{"formula": "V6NiGa", "sg": "Pm-3", "xc": "r²SCAN", "4p-projected electron count per Ga site in the occupied bands": 2.7, "centre of gravity of the occupied Ga 4p states with respect to the Fermi energy [eV]": -3.14}
{"formula": "Y7In3C2", "sg": "Cmmm", "xc": "r²SCAN", "4d-projected electron count per Y site in the occupied bands": 1.9, "centre of gravity of the occupied Y 4d states with respect to the Fermi energy [eV]": -2.06, "5s-projected electron count per In site in the occupied bands": 1.2, "centre of gravity of the occupied In 5s states with respect to the Fermi energy [eV]": -5.62, "5p-projected electron count per In site in the occupied bands": 2.5, "centre of gravity of the occupied In 5p states with respect to the Fermi energy [eV]": -1.64}
{"formula": "Ga4SnBi", "sg": "F-43m", "xc": "r²SCAN", "4s-projected electron count per Ga site in the occupied bands": 1.3, "centre of gravity of the occupied Ga 4s states with respect to the Fermi energy [eV]": -5.20, "4p-projected electron count per Ga site in the occupied bands": 1.8, "centre of gravity of the occupied Ga 4p states with respect to the Fermi energy [eV]": -4.45, "5s-projected electron count per Sn site in the occupied bands": 1.7, "centre of gravity of the occupied Sn 5s states with respect to the Fermi energy [eV]": -6.15}
{"formula": "Hg2OCl", "sg": "C2/c", "xc": "r²SCAN", "5d-projected electron count per Hg site in the occupied bands": 9.9, "Hg 5d-band center vs. VBM (occupied states) [eV]": -5.58, "2p-projected electron count per O site in the occupied bands": 5.2, "O 2p-band center vs. VBM (occupied states) [eV]": -2.46, "3p-projected electron count per Cl site in the occupied bands": 5.7, "Cl 3p-band center vs. VBM (occupied states) [eV]": -1.84}